Calculations on GeSi2Ta3Ti3 in P-62m, hexagonal with HSE yield an average DOS within approximately ±0.4 eV of the Fermi level of 0.548 states/eV per atom, a G_H of 99.11 GPa, a Young's modulus (Voigt–Reuss–Hill average) of 253.7 GPa, a C11 of 320.5 GPa, a C12 of 114.7 GPa and a C13 of 147.2 GPa. With N12, we obtain for GaSi2Ta5 in Fmmm, orthorhombic an average DOS within approximately ±0.4 eV of the Fermi level of 0.292 states/eV per atom. Calculations on Sc2MoAl3 in R-3m with TPSS yield an average DOS within approximately ±0.4 eV of the Fermi level of 0.732 states/eV per atom. With TM, we obtain for Mo2S6Ti in Cm, monoclinic an average DOS within approximately ±0.4 eV of the Fermi level of 0.378 states/eV per atom.